Calculated properties

| crystal | space group | system | functional | remark | result | observed |
|---|---|---|---|---|---|---|
| 3R-GaSe | - | +2.4% biaxial strain in the (0001) plane, other dimensions held | DFT-LDA | doubtful: the gap is so narrow that the bands may be inverted | hole effective mass (harmonic mean over directions) 0.103 m₀ | GaSe (phase not stated): hole mass = 0.5 m_e (density-of-states, approximate value, p-type, Hall constant) |
| BAlN2 | P-4m2, No. 115 | -0.5% biaxial strain in the (001) plane | DFT-LDA | doubtful | hole effective mass (harmonic mean over directions) 0.752 m₀ | - |
| Si3Ge3N8 | Cc | +5.4% shear strain between [001] and [010] | r²SCAN+rVV10 | doubtful | hole effective mass (harmonic mean over directions) 1.493 m₀ | - |
| chromium molybdenum oxide CrMoO6 | - | sheet, -1% biaxial strain in its plane | DFT-LDA | - | hole effective mass (harmonic mean over directions) 0.996 m₀; energy difference ΔE with respect to the unstrained lattice 1.437 meV/atom; average in-plane stress (tensile positive) -1.404 N/m | - |
| barium zirconium titanium oxide Ba2ZrTiO6 | Fm-3m, No. 225 | +1% biaxial strain in the (001) plane | SCAN | doubtful | hole effective mass (harmonic mean over directions) 1.264 m₀ | - |
| BiSbTe3 | - | sheet, +0.5% biaxial strain in its plane | GGA-PBEsol | - | hole effective mass (harmonic mean over directions) 0.488 m₀; energy difference ΔE with respect to the unstrained lattice 0.351 meV/atom; average in-plane stress (tensile positive) 0.362 N/m | - |
| thallium vanadium oxide Tl4V2O7 | P-3m1, No. 164 | - | r²SCAN | - | hole effective mass (harmonic mean over directions) 0.718 m₀ | - |
| rock-salt AgCl | Fm-3m, No. 225 | +0.75% uniaxial strain along [110] | PBEsol+D3 | doubtful | hole effective mass (harmonic mean over directions) 0.603 m₀ | - |